Simulation summary

PET-MAD-S 1.6 (machine-learned potential) run on Ca1 Ga3 Mg1 [I4̄m2] (remark: without LO-TO splitting) finished: highest phonon wavenumber at q = 0 (without LO–TO splitting) = 262 cm-1
DFT-PBEsol run on Cd1 Se6 Zn5 [P4̄m2] (remark: without LO-TO splitting) finished: highest phonon wavenumber at q = 0 (without LO–TO splitting) = 237 cm-1
SG4 run on PdSnS2 [R-3m] (remark: without LO-TO splitting) finished: highest phonon wavenumber at q = 0 (without LO–TO splitting) = 231 cm-1
HISS run on Ca4Ni [Pm-3m] (remark: without LO-TO splitting) finished: highest phonon wavenumber at q = 0 (without LO–TO splitting) = 187 cm-1
HSE06+D3(BJ) run on Cl1 Po1 [C2/m], +0.75% biaxial strain in the (001) plane (remark: without LO-TO splitting) finished: highest phonon wavenumber at q = 0 (without LO–TO splitting) = 267 cm-1
SevenNet-0 (machine-learned potential) run on Hf2RhAu3 [P4mm], -0.5% uniaxial strain along [110] (remark: without LO-TO splitting) finished: highest phonon wavenumber at q = 0 (without LO–TO splitting) = 159 cm-1
DFT-PBEsol run on Ag2 O4 P1 Tl1 [I4̄2m], on the lattice of Na2TlPO4 (remark: without LO-TO splitting) finished: highest phonon wavenumber at q = 0 (without LO–TO splitting) = 944 cm-1
DFT-HSE06 run on Ca3 Zn1 [P6̄m2] (remark: without LO-TO splitting) finished: highest phonon wavenumber at q = 0 (without LO–TO splitting) = 160 cm-1
DFT-r2SCAN run on Fe3Ga [Immm], +1% uniaxial strain along [010] (remark: without LO-TO splitting) finished: highest phonon wavenumber at q = 0 (without LO–TO splitting) = 292 cm-1
r2SCAN+rVV10 run on Cl4 Mo1 O1 Tl1 [C2], -0.75% biaxial strain in the (100) plane (remark: without LO-TO splitting) finished: highest phonon wavenumber at q = 0 (without LO–TO splitting) = 875 cm-1
DFT-PBEsol run on As3 Cu1 Sn2 [Cc] (remark: without LO-TO splitting) finished: highest phonon wavenumber at q = 0 (without LO–TO splitting) = 245 cm-1
GAM run on tungsten semicarbide [R3̄m] (remark: without LO-TO splitting) finished: highest phonon wavenumber at q = 0 (without LO–TO splitting) = 708 cm-1